DFT results

| crystal | symmetry | system | method | remark | result |
|---|---|---|---|---|---|
| Al2SiTe | I-42d | - | r2SCAN with spin–orbit coupling | The undoped crystal's own electrons and holes change the coefficient by 10 μV/K or more up to 10¹⁸ per cm³ at 900 K, and the second set's often at heavier doping and lower temperature too. Those values hang on the gap, and on giving electrons and holes the same relaxation time. r2SCAN usually makes a gap too narrow. HSE06 gives these bands a gap of 1.45 eV | carrier concentration n = p in the undoped material at 600 K 7.3e+14 cm^-3; carrier concentration n = p in the undoped material at 900 K 7e+16 cm^-3 |
| LaMg3Bi3 | R-3 | holes | r2SCAN with spin–orbit coupling | The undoped crystal's own electrons and holes change the coefficient by 10 μV/K or more up to 10¹⁸ per cm³ at 600 K and up to 10¹⁹ at 900 K, and the second set's often at heavier doping and lower temperature too. Those values hang on the gap, and on giving electrons and holes the same relaxation time. r2SCAN usually makes a gap too narrow. HSE06 gives these bands a gap of 0.48 eV | Seebeck coefficient at room temperature and a carrier concentration of 1e+18 cm⁻³ 437 μV K⁻¹; Seebeck coefficient at room temperature and a carrier concentration of 1e+19 cm⁻³ 243 μV K⁻¹; Seebeck coefficient at room temperature and a carrier concentration of 1e+20 cm⁻³ 82 μV K⁻¹; Seebeck coefficient at room temperature and a carrier concentration of 1e+21 cm⁻³ 22 μV K⁻¹ |
| Rb3As | P63/mmc | holes | r2SCAN with spin–orbit coupling | The undoped crystal's own electrons and holes change the coefficient by 10 μV/K or more up to 10¹⁹ per cm³ at 300 K, up to 10²⁰ at 600 K and up to 10²¹ at 900 K, and the second set's often at heavier doping and lower temperature too. Those values, of which some even have their sign reversed, hang on the gap, and on giving electrons and holes the same relaxation time. r2SCAN usually makes a gap too narrow. HSE06 gives these bands a gap of 0.39 eV | Seebeck coefficient at room temperature and a carrier concentration of 1e+18 cm⁻³ -109 μV K⁻¹; Seebeck coefficient at room temperature and a carrier concentration of 1e+19 cm⁻³ 458 μV K⁻¹; Seebeck coefficient at room temperature and a carrier concentration of 1e+20 cm⁻³ 310 μV K⁻¹; Seebeck coefficient at room temperature and a carrier concentration of 1e+21 cm⁻³ 134 μV K⁻¹ |
| In2TeSe2 | I41md | - | DFT (r2SCAN) | - | ordinary refractive index 2.467; nc 2.387 |
| BiRhS | P213 | at a temperature of 600 K | DFT (r2SCAN) | - | wavenumber below which vibrational modes carry 50% of the heat current 48 cm⁻¹; wavenumber below which vibrational modes carry 90% of the heat current 67 cm⁻¹ |
| ThCu2 | P6/mmm | - | DFT (r2SCAN) | - | wavenumber of the most intense Raman band 193 cm⁻¹ |
| GaSiSe | R-3m | at a temperature of 600 K | r2SCAN+rVV10 | - | wavenumber below which modes carry 50% of the heat in a polycrystal with 100 nm grains 73 cm⁻¹; wavenumber below which modes carry 90% of the heat in a polycrystal with 100 nm grains 170 cm⁻¹ |
| In4P6N12S | Cm | holes | HSE06 with spin–orbit coupling | - | maximum power factor per unit relaxation time (PF/τ) at room temperature 9.5 ×10¹⁰ W/(m K² s); maximum power factor per unit relaxation time (PF/τ) at 600 K 14 ×10¹⁰ W/(m K² s); maximum power factor per unit relaxation time (PF/τ) at 900 K 13 ×10¹⁰ W/(m K² s) |